With r²SCAN, we obtain for LiIn2SbTe2 in I-4m2 an average electron effective mass of 0.10 m₀. With SCAN+rVV10, we obtain for Nb2PtPd3 in Pmm2 a formation energy of -0.61 eV/atom. With GGA-PBEsol, we obtain for ZnSiSb2 in I-42d a stiffness matrix element C33 of 85.30 GPa, a stiffness matrix element C44 of 41.52 GPa, an ω_max(Γ) of the simulation cell of 337.3 cm-1, a Poisson's ratio (Voigt–Reuss–Hill average) of 0.262, a vL (polycrystal) of 4.387 km/s and a S-wave velocity of the polycrystalline material of 2.492 km/s. Calculations on magnesium cadmium tin oxide (MgCdSn2O6) in R3 with r²SCAN yield a lowest ω_opt(Γ) (< 0 if imaginary) of 108.3 cm-1, a direction-averaged optical dielectric constant of 4.127, a static refractive index n(0) averaged over directions of 2.031 and a linear birefringence (e-ray index minus o-ray index) of -0.024. Calculations on YSeI in Pmmn (biaxial ε∥ = -3%, (001) plane) with rVV10 (remark: without LO-TO splitting) yield an ω_max(Γ) of 229 cm-1. With GGA-PBEsol, we obtain for barium thioaluminate (BaAl2S4) in Cccm an average electron effective mass of 0.74 m₀. Calculations on Cu3ZnGa2 in P4/mmm with r²SCAN yield a density of electronic states g(E) within roughly 0.2 eV on either side of the Fermi level of 0.223 states/eV per atom. Calculations on CuAu-ordered GaAlN2 in P-4m2 with GGA-PBEsol (remark: doubtful: two programs disagree under PBEsol) yield a c-axis phonon thermal conductivity κph at T = 300 K of 110.4 W/(m·K). With HISS, we obtain for SrRhFeB2 in I-4m2 (remark: doubtful: a missing or small moment may come from starting with too little spin, or none) a volume per atom of 15.3 Å³/atom. Calculations on Rb2InScS4 in P-3m1 with r2SCAN0 yield a calculated band gap Eg of 3.98 eV. Calculations on Hg3SSe2 in Cmc21 with optPBE-vdW yield a volume per atom of 30.0 Å³/atom. Calculations on strontium lanthanum fluoride (SrLaF5) in C2/c with r²SCAN yield a mean nearest-neighbour (NN) distance of strontium for a coordination number of 8 of 2.603 Å.